Simulation summary

* Ca2Pd3Al (R-3m): r2SCAN intensity reflection coefficient at 450 nm 44 %, intensity reflection coefficient at 550 nm 65 %, intensity reflection coefficient at 633 nm 69 %, intensity reflection coefficient at 650 nm 70 %
* ScCuAuAl (F-43m): r2SCAN intensity reflection coefficient at 450 nm 41 %, intensity reflection coefficient at 550 nm 49 %, intensity reflection coefficient at 633 nm 57 %, intensity reflection coefficient at 650 nm 58 %